r2SCAN meta-GGA run on tetragonal Na3Cd2Cl7 (space group No. 139) finished: electron effective mass = 0.47 m_e
PET-MAD-S 1.6 (machine-learned potential) run on orthorhombic MgZn (space group No. 65) finished: volume per atom = 17.3 Å³/atom
HSE06 hybrid DFT run on tetragonal Ba3Ca2Bi2O2 (space group No. 115) finished: heat of formation = -1.71 eV per atom
r2SCAN+rVV10 run on RbScZnBr3Cl3 (space group P1) (remark: doubtful) finished: hole eff. mass (directional harmonic avg.) = 2.110 m_e
DFT (PBEsol) run on triclinic Ba4Ca4GaSn3 (space group No. 1) finished: calculated bandgap = 0.00 eV
r2SCAN+D3(BJ) run on monoclinic Te4As3PSe2 (space group No. 8) (remark: doubtful) finished: hole eff. mass (directional harmonic avg.) = 0.251 m_e
r2SCAN meta-GGA run on orthorhombic HfPt5 (space group No. 65) finished: lowest optical phonon frequency at Γ (imaginary shown as negative) = 90.93 cm⁻¹
PBEsol+DMFT run on Pt8NiPd (space group P4/m), +1.6% biaxial strain in the (001) plane, other dimensions held finished: largest persistent d-electron local moment in the paramagnet = 0.571 μ_B, largest instantaneous d-electron local moment = 1.058 μ_B, quasiparticle mass enhancement 1/Z = 1.214
MS0 run on La2Ga3C (space group Imm2) finished: volume per atom = 20.3 Å³/atom
DFT-LDA run on rhombohedral ScAsO3 (space group No. 160), on the lattice of YAsO3 finished: static dielectric constant κ = 23.3
vdW-DF2 run on tetragonal BaCuGe3 (space group No. 107) finished: calculated bandgap = 0.00 eV
DFT (PBEsol) run on orthorhombic Mg5SSe4 (space group No. 71) finished: directionally averaged long-wavelength refractive index = 2.530